{"formula": "Ti4Ba3O9 (201) surface", "sg": "C2, #5", "xc": "r2SCAN+U", "E_ad of NH3 on a metal(loid) cation [eV]": -0.83}
{"formula": "RuZr15O32 (012) surface", "sg": "P1, #1", "xc": "r2SCAN", "remark": "may be polar", "surface energy γ [J/m2]": 1.27}
{"formula": "Zn2MgTe3", "sg": "Cc, #9", "xc": "r2SCAN+rVV10, averaged at 300 K", "mean hole effective mass m_h* [mₑ]": 0.62}
{"formula": "La3InTe2", "sg": "Immm", "xc": "r2SCAN", "bulk modulus B [GPa]": 51}
{"formula": "LaBiSe3", "sg": "Pnma", "xc": "HSE06", "calculated E_g [eV]": 1.74}
{"formula": "InYBa2Se5", "sg": "Cmc2_1, #36", "case": "neutral vacancy on the Se sublattice (V_Se)", "xc": "r2SCAN+rVV10", "net magnetic moment of the vacancy supercell relative to the pristine supercell [Bohr magnetons]": 0.00}
{"formula": "Al6NiLa (102) surface", "sg": "P4/mmm, #123", "case": "spin polarization neglected", "xc": "r2SCAN", "surface energy γ [J/m2]": 1.18}
{"formula": "lithium indate", "sg": "R-3m, #166", "xc": "r2SCAN, on the structure from r2SCAN+rVV10, of the electrons alone, at long wavelengths", "r2SCAN refractive index": 1.947, "Δn (r2SCAN)": 0.173}
{"formula": "BiAu3Pd4", "sg": "I4/mmm, #139", "xc": "r2SCAN", "atomic volume [Å3/atom]": 17.2}
{"formula": "CaBa2O3", "sg": "P-3m1, #164", "xc": "PBE0", "formation energy from the elements [eV per atom]": -2.65}
{"formula": "gamma-dicalcium germanate", "case": "neutral vacancy on the O sublattice (V_O), under oxygen-rich conditions", "xc": "r2SCAN", "formation energy E_f [eV]": 4.38}
{"formula": "BaCu3Sb2", "sg": "C2/m", "xc": "r2SCAN", "atomic volume [Å3/atom]": 22.4}
{"formula": "Zr2O", "sg": "P312", "xc": "r2SCAN+rVV10", "mass per unit volume [g cm⁻³]": 6.91, "energy above the convex hull of competing phases [meV atom⁻¹]": 29, "crystal binding energy relative to isolated atoms [eV per atom]": 6.94, "total DOS at the Fermi energy [per eV per atom]": 0.39}
{"formula": "Hf7Ca2O16", "sg": "R-3, #148", "xc": "r2SCAN+rVV10", "formation energy from the elements [eV per atom]": -3.80}
{"formula": "ordered Ta0.25Nb0.75Te2", "sg": "P-6m2, #187", "xc": "r2SCAN+rVV10", "mass per unit volume [g cm⁻³]": 7.44, "energy above the convex hull of competing phases [meV atom⁻¹]": 11, "crystal binding energy relative to isolated atoms [eV per atom]": 4.57, "total DOS at the Fermi energy [per eV per atom]": 0.44}
{"formula": "Mg2SrAs2", "sg": "P-3m1, #164", "xc": "an optimally tuned hybrid (PBE-based)", "tuned short-range exact-exchange mixing parameter [%]": 31.3, "Wannier function spread (tuning orbital) [Å²]": 3.29}